At the r2SCAN level, the (110) surface of InGaAs2 [I-42d] shows an ionization energy of 5.14 eV. At the r2SCAN level, the rhombohedral CaMgSe2 (10-14) surface [R-3m] shows an ionization energy of 5.17 eV. At the r2SCAN level, the monoclinic Lu2Si4CN6 (010) surface [P2_1/c] shows an ionization energy of 3.94 eV. At the r2SCAN level, the rhombohedral MoSi2P4 (0001) surface [R3m] shows an ionization energy of 5.42 eV. At the r2SCAN level, the rhombohedral Li3La(CN2)3 (11-20) surface [R3c] shows an ionization energy of 5.34 eV. According to r2SCAN, the trigonal CaMg2Zr3N6 (01-14) surface [P-3m1] has an ionization energy of 3.91 eV. At the r2SCAN level, the (001) surface of WMoO6 [P-1] shows an ionization energy of 8.02 eV. According to r2SCAN, the tetragonal Ba2In2O5 (001) surface [I4_122] has an ionization energy of 2.51 eV.